LAK on r2SCAN geometries gives an O atom (neighbours Zn at 2.03 Å (which has 4 O), In at 2.05 Å (4 O), In at 2.10 Å (5 O); 2.81 Å from the defect) at an O vacancy holding one H (charge +1; as H on metal; the missing O was bonded to 3 In and 1 Ga; nearest metals Ga at 1.9 Å, In at 2.3 Å, In at 2.4 Å, In at 2.5 Å and In at 3.0 Å) in low-density amorphous structure of InGaZnO₄ at 5.53 grams per cubic centimetre (remark: such values missed their lab check; a learned potential made the glass) a nuclear quadrupole coupling constant C_Q of ¹⁷O of 6.29 MHz and a quadrupolar asymmetry of 0.35.

r2SCAN+rVV10//PBE0-D3(BJ) predicts that the gas-phase reaction Al(acac)I2 → Al(CH3)I2 + CH3C(O)CHCO (acac: acetylacetonate) (remark: the same calculation in ωB97M-V missed its lab check on main-group barriers; the saddle lies below the separated products; a bond opens before this saddle, over an unknown barrier) has an enthalpy barrier at 298 K for one step of 268.9 kJ/mol.

PBE0-D3(BJ) on r2SCAN+rVV10 geometries gives the reaction Si-O + HF → Si-F + H-O of one molecule with one Si-O bond in H-free a-SiO_xC_y with 9 at.% C (cell composition Si₄₂C₁₀O₆₄) (at one 1.68 Å bond picked for a low product, with the attacked Si bonded to 3 O and 1 C, and the leaving O to 2 Si at an angle of 125° to the bond) (remark: not checked against measurements; the glass is a bond-switching model) an energy of the pre-reaction complex relative to the gas-phase molecule and the bare glass of -0.37 eV.

HSE06 on r2SCAN+rVV10 geometries predicts that the Mo-for-Nb substitution at a (11-20)-plane 180° domain wall in the R3c phase of LiNbO₃ (the Y wall, charge +1, defect at (0, 0, 0) of the non-polar parent's rhombohedral cell, one defect per 82 Å² of wall) (remark: not checked against measurements; uncorrected for its images' field, which can attract the wall) has a trapping energy of the defect at the domain wall, positive if attractive of -0.019 eV and an abs(ΔE) between the two domains of 0.002 eV.

HSE06-D3(BJ) on r2SCAN+rVV10 geometries predicts that a single Cl atom on a pristine freestanding h-BN monolayer (remark: r2SCAN+rVV10 missed the one such barrier measured; bonds of the sheet break open; partly strain, at r2SCAN+rVV10's lattice constant) has a transition-state energy for permeation relative to the free atom of 9.19 eV and an energy relative to ½ Cl2 (at the transition state for passing through) of 10.50 eV.

GGA-PBEsol gives pseudomorphic V/Ni(111) (remark: the same calculation in r2SCAN+rVV10 missed its lab check on wetting; the program warned about an electronic state) a binding energy per atom of the first monolayer relative to free atoms (positive = bound) of 5.66 eV and a burial energy per atom of the first monolayer, below the substrate's top layer of -0.56 eV.

r²SCAN gives a Ga atom (bonded to 4 O; 3.92 Å from the defect) at an O vacancy holding one H (charge +1; as H on metal; the missing O was bonded to 3 Ga; nearest metals Ga at 2.0 Å, Ga at 2.2 Å, Ga at 2.7 Å, Ga at 3.0 Å and Ga at 3.3 Å) in amorphous indium gallium oxide with an atomic In:Ga ratio of 1:5 (remark: such values missed their lab check; a learned potential made the glass; includes a lasting rearrangement of the glass) a C_Q(⁷¹Ga) of 18.8 MHz and a quadrupolar asymmetry of 0.50.

rev-vdW-DF2//r2SCAN+rVV10 predicts that the reaction MoO2Cl2 → MoCl* + O* + O* + Cl* (in which further bonds part too) on bare W(110) (1.13 nm² cell) (remark: not checked against measurements; other bonds change too) has a reaction energy with the products still adsorbed and the surface annealed, referenced to the separated reactants of -5.58 eV.

ωB97M-V/SMD//B3LYP-D4 gives the aqueous cleavage of the Si-O bond of SiH-O at a corner of the cage Si4O6, whose other corners bear H (a cluster model of hydrogen silsesquioxane) by water (helped by H3PO4) (3 further explicit waters, etchant at 1 mol/L, an alternative to the lowest path found, associative path) (remark: this method missed its lab check) a Gibbs energy of activation at 25 °C taken as the largest increase from the reactants or any preceding minimum of 56.4 kJ/mol.

LAK on r2SCAN geometries predicts that InGaZnO4 (R3m) with Ti on 25% of the Ga sites (3.1×10²¹ cm⁻³) (crystal with Ga and Zn in separate layers, periodic array of neutral dopants, at the undoped r2SCAN lattice, no spin-orbit coupling) (remark: not checked against measurements) has a computed bandgap of the undoped material of 1.981 eV.

ωB97M-V//r2SCAN+rVV10 predicts that SnCl4 adsorbed on amorphous SiO2 with 4.1 OH per nm² (coverage 0.69 per nm², intact) (remark: the same calculation in r2SCAN+rVV10 missed its lab check; one small patch, and a learned potential made the glass; the surface is metastable, as it has a lower form) has an adsorption energy (negative if bound) of -0.75 eV.

r²SCAN predicts that hexagonal ZnO [P6₃mc] (wurtzite structure, in tension along [2-1-10], other stresses relaxed) (remark: this method missed its lab check) has an ideal tensile strength (ITS, first local maximum in true stress) of 15.9 GPa and a σ_ideal/E of 0.133.

PBE0-D3(BJ)/SMD//B3LYP-D4 gives Si-N bond scission by aqueous HF in Si(NH₂)₃-N(SiH₃)₂ (a model cluster for Si3N4) (3 further explicit waters, etchant at 1 mol/L, associative path) (remark: this method missed its lab check; in ωB97M-V/SMD it lies below a neighboring minimum, so is no barrier from that side) a free energy of TS5 (Si-N bond breaking) at 25 °C with respect to the separated reactants of 13.8 kJ/mol.

r2SCAN+rVV10 gives atomic Cl adsorbed on diamond(100)-(2×1), with one H on each dimer atom (coverage 0.99 per nm²) (remark: the gap nearly closes, so it's sensitive to the cell and method) a deformation energy of the substrate of 0.05 eV, an adsorbate-surface interaction energy E_int at the adsorbed geometry of -0.99 eV, a nonlocal correlation contribution to the adsorption energy (dispersion) of -0.11 eV, a ΔE_ZPE on adsorption of 0.01 eV and an ω_max of the adsorbate (harmonic) of 121 cm-1.

ωB97M-V//ωB97X-D3(BJ) predicts that gaseous CuF2⁺ (cation of: copper difluoride) (remark: a ground state's spin is unsure) has a multiplicity of the electronic ground state of 3.

B2GP-PLYP-D3(BJ)//ωB97X-D3(BJ) gives the gas-phase dissociative electron attachment e⁻ + Ge(allyl)2 → Ge(allyl)⁻ + allyl (remark: not checked against measurements) a thermochemical threshold Eth(0 K) of 1.42 eV.

r2SCAN-D4/SMD//B3LYP-D4 predicts that F⁻-induced Ge–Si bond scission in the SiGe model cluster GeH(GeH₃)(SiH₃)-SiH₃ in water (3 further explicit waters, etchant at 1 mol/L, an alternative to the lowest path found, direct path with no adduct) (remark: this method missed its lab check; rough, as a constrained structure stands in for a saddle; ωB97M-V's barriers for Ge and SiGe are far above those from measured etch rates) has a Gibbs energy of activation at 25 °C taken as the largest increase from the reactants or any preceding minimum of 175.3 kJ/mol.

r2SCAN+rVV10 gives a Mo_Ga center in GaSb (remark: this charge state isn't settled) a closest molybdenum–antimony distance, charge state -1 of 2.60 angstrom and a molybdenum displacement from the lattice site in the -1 charge state of 0.03 angstrom.

B2GP-PLYP-D3(BJ)//ωB97X-D3(BJ) predicts that electron-impact ion-pair formation from gas-phase MgCl(NCO) yielding MgCl⁺ and NCO⁻ (remark: not checked against measurements) has a thermochemical threshold Eth(0 K) of 8.96 eV.

r2SCAN with semicore states predicts that an O atom (bonded to 1 In, 1 Ga and 2 Zn at 1.88 to 2.21 Å) in amorphous 2:1:3 indium-gallium-zinc oxide (defect-free, quenched sample 1) (remark: such values missed their lab check; a learned potential made the glass) has a nuclear quadrupole coupling constant C_Q of ¹⁷O of 2.57 MHz.

HSE gives Cu on Hf's site in HfZrO4 [Pc] (an ordered alloy, in its lowest form at each charge) (remark: the supercell may bias an open shell's anisotropy; not checked against measurements) a formation energy change ΔE_form at the VBM for defect charge -1 and a -1.5% hydrostatic change in cell volume of -28 meV, a formation energy change ΔE_form at the VBM for defect charge -1 and a +1.5% hydrostatic change in cell volume of 22 meV, a formation enthalpy change of the defect in charge state -1 with -2% equibiaxial strain in the (001) plane, Fermi energy at the valence-band edge of -133 meV, a formation enthalpy change of the defect in charge state -1 with +2% equibiaxial strain in the (001) plane, Fermi energy at the valence-band edge of 40 meV, a formation energy relative to the unstrained crystal at -1% strain under [100] uniaxial stress, charge -1, Fermi energy at the valence band edge of -25 meV and a formation energy relative to the unstrained crystal at +1% strain under [100] uniaxial stress, charge -1, Fermi energy at the valence band edge of 13 meV.

PBE0-D3(BJ)//ωB97X-D3(BJ) predicts that gaseous AsO2(OH) (name: hydroxodioxoarsenic) (remark: not checked against measurements) has a vertical ionisation energy (VIE) of 11.89 eV, an AIE of 11.41 eV, an EA_vert of 0.89 eV, an adiabatic electron affinity of 2.42 eV and an anion vertical electron detachment energy (VEDE) of 3.49 eV.

B2GP-PLYP-D3(BJ)//ωB97X-D3(BJ) predicts that the gas-phase dissociative electron attachment e⁻ + SnEt2Cl2 → SnEtCl2 + C2H5⁻ (remark: not checked against measurements) has a thermochemical threshold Eth(0 K) of 3.00 eV.

rev-vdW-DF2 gives the OH adsorbate layer on the Si termination of TiSi(210) (axis convention b < c < a) (0.97 nm² cell) (remark: not checked against measurements; at best metastable in rev-vdW-DF2; lies above a mixture of thinner and denser layers in rev-vdW-DF2) an E_f per adsorbate at 12.3 nm⁻² (average, referenced to H₂O(g) and H₂(g)) of -0.84 eV.

r²SCAN gives an In atom (with a share of the trapped electrons; neighbours O at 2.21, 2.24, 2.30, 2.47 and 2.63 Å; nearest metal Zn at 2.73 Å; 3.31 Å from the defect) at interstitial H (charge -1; as a hydroxyl; nearest metals Ga at 2.3 Å, Ga at 2.8 Å, In at 2.9 Å, Zn at 2.9 Å and In at 3.3 Å) in amorphous 2:2:1 indium-gallium-zinc oxide (remark: a learned potential made the glass; metals trap two of the electrons, and in HSE06 such forms are almost never as stable as charge +1; includes a lasting rearrangement of the glass) a change in s-orbital occupation in the atomic sphere relative to the same atom in the defect-free structure of 0.17.

HSE predicts that a Cl_As center in GaAs (in its lowest form at each charge) has a relaxation volume in charge state 0 of 2.1 Å³, a lowest (most negative or least positive) strain derivative of the formation energy among defect orientations, (001) biaxial tension, q = 0 of -78 meV/%, a maximum dE_f/dε over defect orientations for biaxial tensile strain in the (001) plane, charge state 0 of 123 meV/%, a strain sensitivity of the defect formation energy under [110] uniaxial tensile stress, signed minimum over orientations (q = 0) of -38 meV/% and a strain sensitivity of the defect formation energy under [110] uniaxial tensile stress, signed maximum over orientations (q = 0) of 118 meV/%.

r²SCAN gives an O atom (bonded to 1 In and 2 Ga; 3.12 Å from the defect) at interstitial H (charge +1; as a hydroxyl; nearest metals Ga at 2.5 Å, In at 2.5 Å, In at 2.5 Å, Zn at 2.7 Å and In at 3.3 Å) in amorphous 4:1:1 indium-gallium-zinc oxide (remark: not checked against measurements; a learned potential made the glass; without the cell's charged background, about 0.2 eV higher per unit of positive charge; with the core hole its sign may differ) an initial-state O 1s core-level binding energy shift relative to the O average in the defect-free film of -0.29 eV and an initial-state O 1s core-level binding energy shift relative to the same atom in the defect-free structure of 0.04 eV.

r2SCAN+rVV10 gives the reaction SiH3CH3(g) → SiH2CH3* + H* (dissociative adsorption) at two neighbouring top atoms (bare Si and bare Si) on otherwise hydrogen-terminated Si(111) surface (1.15 nm² cell) (remark: this method missed its lab check on barriers) a forward reaction barrier from the adsorbed state of 0.14 eV, a transition-state energy relative to the separated reactants of -0.12 eV, a reverse barrier height Eb,rev of 2.39 eV and an overall reaction barrier, maximum energy rise from any state to a subsequent state of 0.14 eV.

r2SCAN + SOC predicts that cubic Bi₃Ba₄ [I-43d] (r2SCAN structure) (remark: without dispersion, so weakly bound layers or chains may lie too far apart) has a Sharvin conductance per unit area through the (001) plane of 0.0944 ×10¹⁵ S/m², a Sharvin conductance per unit area through the (110) plane of 0.0932 ×10¹⁵ S/m² and a Sharvin conductance per unit area through the (111) plane of 0.0959 ×10¹⁵ S/m².

harmonic transition-state theory on optB88-vdW//rev-vdW-DF2 predicts that the decomposition of HCOOH* to HCOO* + H* on the (0001) surface of ruthenium precovered with ethylbenzene at 1.3 molecules per square nanometer (1.59 nm² cell, PhEt: ethylbenzene) (remark: the same calculation in rev-vdW-DF2 missed its lab check on clean surfaces' barriers) has a log10(kf/s⁻¹) at 200 °C of 12.2, a log10(kf/s⁻¹) at 300 °C of 12.3, a log10(kf/s⁻¹) at 400 °C of 12.4 and a log10 of the reverse reaction rate per site in s⁻¹ at unit coverages and 300 °C of 1.5.

transition-state theory on rev-vdW-DF2//r2SCAN+rVV10 predicts that the reaction [C4H10O3P]* + Mo(PhEt)2 → [C4H10O3P]Mo(PhEt)* + PhEt (Mo(PhEt)2 = bis(ethylbenzene)molybdenum) at a full inhibitor layer of butylphosphonic acid (bound by BuPO3H2 → PC4H10O3* + ½ H2; 5.9 per nm²), less one molecule per cell, on bare Mo(110) slab (1.54 nm² cell, gas at 10 Pa) (remark: not checked against measurements; from a constrained structure, not a true saddle; its electronic state is in doubt; the final products' energy is unknown; the reference layer relaxed to a lower form; with estimated vibrations) has a log10(net TOF / s⁻¹) at 150 °C, without competing reactions of -60.2, a log10(net TOF / s⁻¹) at 250 °C, without competing reactions of -49.1 and a log10(net TOF / s⁻¹) at 350 °C, without competing reactions of -41.5.

r2SCAN+rVV10 gives individual Re atom on a free-standing 1H-MoS₂ membrane with a single-atom Mo vacancy (where it lands, in a periodic sheet of 80 atoms) (remark: the spin state depends on the k-mesh) a HOMO energy relative to the vacuum level on the atom's side of -4.59 eV and an E_LUMO vs. vacuum level on the side with the atom of -4.41 eV.